First-principles data

Q: What does r2SCAN+D4 give for monoclinic Ag₃ICl₄ in C2/m?
A: The magnetic moment is 0.00 μB/atom.

Task: estimate the r²SCAN result for tetragonal YCr₂Si₂C in P4/mmm.
Answer: magnetic moment 0.00 μB/atom

Q: What does r2SCAN+rVV10 give for monoclinic CuMg₂I₅ in P2₁/m?
A: The magnetic moment is 0.00 μB/atom.

Q: What does HSE06 give for Ag3AuSe2 in Cmme?
A: The magnetic moment is 0.00 μB/atom.

Task: estimate the optB86b-vdW result for trigonal HfZrOCl₂ in P3m1.
Answer: magnetic moment 0.00 μB/atom

Q: What does r2SCAN+rVV10 give for K2TlInTe4 in I-42m?
A: The magnetic moment is 0.00 μB/atom.

Q: What does r2SCAN+rVV10 give for LiInTe2 in P-4m2?
A: The magnetic moment is 0.00 μB/atom.

Task: estimate the r2SCAN+rVV10 result for cubic Sr₂Pt in Fm3̄m.
Answer: magnetic moment 0.00 μB/atom

Task: estimate the r2SCAN+rVV10 result for tetragonal CALYO in I4mm.
Answer: magnetic moment 0.00 μB/atom

Q: What does r2SCAN+rVV10 give for trigonal Mg₃Al₆Pb₂C₅ in P3̄m1?
A: The magnetic moment is 0.00 μB/atom.

Task: estimate the r²SCAN result for trigonal bismuth monotelluride in P3̄m1.
Answer: magnetic moment 0.00 μB/atom

Q: What does r²SCAN give for rhombohedral LiPd₂Cu in R3̄m?
A: The magnetic moment is 0.00 μB/atom.